Within DFT-PBEsol, the band of the Si-O stretch of O bonded to Mo and Si (mixed with the Mo-O stretch of O bonded to Mo and Si; one mode per cell) at the reacting site after the step O-MoOCl3* + H2S → O-MoOCl2(SH)* + HCl (earlier: MoOCl4 binds at O-H and loses Cl as HCl) on (101) surface of α-cristobalite SiO2 with 4.9 Q³ silanols/nm² (A_cell = 1.6 nm²) (remark: not checked against measurements; the product may have lower forms; rough, from few k-points) is found to have an I_IR per cell (in-plane, x + y) of 110 km/mol.

Within DFT-PBEsol, the band of the bend of SiH bonded to three Si (2 modes per cell) at the reacting site after the step Si2H6(g) → Si2H5* + H* (at two neighbouring top atoms (bare Si and bare Si)) on otherwise H-covered Si(111) (1.2 nm² cell) (remark: not checked against measurements; the product may have lower forms) is found to have an infrared intensity I_⊥ (per cell, field perpendicular to the surface plane) of 0.2 km/mol.

The band of the Hf-N stretch of NH2 bonded to Hf and N (mixed with the symmetric Hf-N stretch of NH2 bonded to Hf and Si; one mode per cell) at the reacting site after the step N-HfCl3* + N2H4 → N-HfCl2(NHNH2)* + HCl (earlier: HfCl4 binds at N-H and loses Cl as HCl) on (0001) face of beta-Si3N4 carrying 6.0 NH2 sites and 6.0 NH sites per nm² (A_cell = 1.5 nm²) was studied in r2SCAN+rVV10 (remark: not checked against measurements; the product may have lower forms; less sure, as it couples to atoms that were held), where its infrared intensity I_⊥ (per cell, field perpendicular to the surface plane) equals 2.3 km/mol.

The band of the C-C stretch of CH3 bonded to C (one mode per cell) at the reacting site before the step Et* + H* → C2H6 (earlier: C2H6 dissociates at a bond to H) on Mo(110) with no preadsorbed species (A_cell = 1.1 nm²) was studied in r2SCAN+rVV10 (remark: not checked against measurements), where its infrared intensity I_⊥ (per cell, field perpendicular to the surface plane) equals 0.1 km/mol.

Within rev-vdW-DF2, the band of the antisymmetric Hf-O stretch of OH bonded to two Hf (4 modes per cell) at the reacting site after the step O-H* + MoO2Cl2 → O-MoO2Cl* + HCl on hydroxylated monoclinic HfO2(001), with 7.6 bridging OH per nm² (1.1 nm² cell) (remark: not checked against measurements; the product may have lower forms; less sure, as it couples to atoms that were held) is found to have an infrared intensity I_⊥ (per cell, field perpendicular to the surface plane) of 16 km/mol.

The band of the O-H stretch of OH bonded to Ga and In (one mode per cell) at the reacting site before the step O-H* + O-AlMe2* → (O)2AlMe* + CH4 (earlier: AlMe3 monomer binds at O-H and loses Me as CH4) on amorphous InGaZnO4 with 6.9 OH per nm² (1.2 nm² cell) was studied in rev-vdW-DF2 (remark: not checked against measurements; one small patch, and a learned potential made the glass), where its infrared intensity I_⊥ (per cell, field perpendicular to the surface plane) equals 22 km/mol.

Within DFT-PBEsol, the band of the wag of H bonded to Ru and Si (2 modes per cell) at the reacting site before the step SiH2Cl* → SiH2* + Cl* (earlier: SiH2Cl2 dissociates at its bond to Cl) on Ru(0001) with no preadsorbed species (A_cell = 1.0 nm²) (remark: not checked against measurements; two H had left the Si atom beforehand, which the equation doesn't show) is found to have an infrared intensity I_⊥ (per cell, field perpendicular to the surface plane) of 0.1 km/mol.

Within DFT-PBEsol, the band of the O-H stretch of hydrogen-bonded OH bonded to two Al (the higher in wavenumber of 2 such; one mode per cell) on amorphous Al2O3 surface carrying 7.2 × 10¹⁴ OH/cm² (A_cell = 1.1 nm²) (remark: not checked against measurements; one small patch, and a learned potential made the glass; rough, from few k-points) is found to have an I_IR per cell (in-plane, x + y) of 130 km/mol.